Computed values

the short-circuited Ru(0001)/Pca2_1-Hf0.5Zr0.5O2(111)/Ru(0001) heterostructure (6 cation planes thick, ordered alloy, hcp Ru strained to fit the film, abrupt single-domain model, polarization counted from cubic fluorite, with Si in place of all the outermost cations at its top interface, polarized away from the top interface, at the interface that the polarization points away from) was studied in r2SCAN+rVV10 (remark: not checked against measurements; the film became distorted at an interface; the film reconstructed here), where its surface density of contacts between the film's O and the electrode's Ru equals 8.8 per nm², its shortest contact distance between film O and electrode Ru atoms equals 2.02 Å, its average O(film)–Ru(electrode) contact distance equals 2.11 Å, its surface density of contacts between the film's Si and the electrode's Ru equals 6.6 per nm², its shortest contact distance between film Si and electrode Ru atoms equals 2.44 Å and its average Si(film)–Ru(electrode) contact distance equals 2.70 Å.